DFT results

orthorhombic Ga2Se3 (space group Imm2) was studied in HSE06 + spin-orbit coupling, where its intrinsic Seebeck coefficient at 900 K equals -554 μV/K.
Within HSE06 + spin-orbit coupling, positive charge carriers (holes) in SiSeS (space group Ima2) is found to have an absolute Seebeck coefficient S(T = 900 K) at doping level N = 1e+18 cm⁻³ of 746 μV/K, an absolute Seebeck coefficient S(T = 900 K) at doping level N = 1e+19 cm⁻³ of 548 μV/K, an absolute Seebeck coefficient S(T = 900 K) at doping level N = 1e+20 cm⁻³ of 349 μV/K and an absolute Seebeck coefficient S(T = 900 K) at doping level N = 1e+21 cm⁻³ of 152 μV/K.
MgNiCo3O8 (space group R-3m) was studied in r2SCAN+U (remark: without LO-TO splitting), where its highest-frequency Γ mode without LO–TO splitting equals 639 cm-1.
Within r2SCAN+U, CrSnRuO6 (space group P42nm) (at 300 K) is found to have an a-axis κ_ph within one 100 nm crystallite of 11 W/(m K), an intragranular κ_lat along the b axis (grain size 100 nm) of 11 W/(m K) and an intragrain lattice thermal conductivity along c for a grain size of 100 nm of 12 W/(m K).
KLuS₂ (space group R3̄m) was studied in r2SCAN, where its ε(0) equals 10.9.
Within r2SCAN+U, Zn2MnO4 (space group P4322) (at 600 K) is found to have an ω at 50% κ_ph accumulation (100 nm grains) of 67 cm-1 and an ω at 90% κ_ph accumulation (100 nm grains) of 153 cm-1.
Within r2SCAN, LaPd2Ge2 (space group I4/mmm) is found to have a ħΩ_p of 5.2 eV, a Fermi-surface rms of the electron group velocity of 0.62 ×10⁶ m/s, a logarithmic average phonon frequency ω_log of 9.0 meV, a coupling-weighted RMS phonon energy of 12 meV, a λ⟨ω²⟩ of 110 meV² and a λ-weighted median phonon energy of 8.5 meV.
Within r2SCAN, G-phase Zr₆Co₁₆Ge₇ is found to have a root-mean-square displacement of Zr along one axis at 0 K of 0.035 Å, a root-mean-square displacement of Co along one axis at 0 K of 0.038 Å and a root-mean-square displacement of Ge along one axis at 0 K of 0.036 Å.
Within r2SCAN, Cu₂ZnSnSe₂S₂ (space group Fmm2) is found to have a Cu-projected mean phonon frequency of 116 cm-1, a Zn-projected mean phonon frequency of 140 cm-1, a Sn-projected mean phonon frequency of 139 cm-1, a Se-projected mean phonon frequency of 158 cm-1 and a S-projected mean phonon frequency of 262 cm-1.
Within r2SCAN, Heusler LiNi₂Sn is found to have a phonon energy at which the cumulative resistivity at 77 K reaches 50% of its total of 7.5 meV.
Within r2SCAN+U, Gd4Mo4O11 (space group Pbam) is found to have a magnetic moment of 0.00 Bohr magnetons per atom.
Within r2SCAN, AuTaS2 (space group P-6m2) is found to have a root-mean-square displacement of Au along one axis at 0 K of 0.039 Å, a root-mean-square displacement of Ta along one axis at 0 K of 0.027 Å and a root-mean-square displacement of S along one axis at 0 K of 0.042 Å.